Calculated properties

thermal ALD of Ir on Ir(111) from Ir(C2H4)2(acac), then Zn(C2H5)2, doses: 10 Pa for 2 s then 100 Pa for 10 s, with 5 s purges, acac: acetylacetonate by a mean-field microkinetic model on rev-vdW-DF2 (worse than guessing on published processes) (remark: this model missed its lab check; the model has no sink for the precursor's carbon, so any that stays limits growth; unlimited, CVD-like growth from an endless supply of gas, with solid C favoured) → net Ir growth per cycle at 400 °C 0.42 atoms/nm²
Ir(Me-amd)(CO)2/SiH2Cl2 thermal ALD of IrSi on Si-terminated IrSi(011) (b < a < c setting), doses: 10 Pa for 2 s then 100 Pa for 10 s, with 5 s purges, Me-amd: N,N'-dimethylacetamidinate by a mean-field microkinetic model on r2SCAN+rVV10//rev-vdW-DF2 (worse than guessing on published processes) (remark: this model missed its lab check; growth from the precursor alone may be false; the precursor already loosens a ligand as it lands; the model has no sink for the precursor's carbon, so any that stays limits growth; unlimited, CVD-like growth from an endless supply of gas, off the film's composition, with solid C favoured) → net Ir growth per cycle at 400 °C 29 atoms/nm², net Si growth per cycle at 400 °C 11 atoms/nm²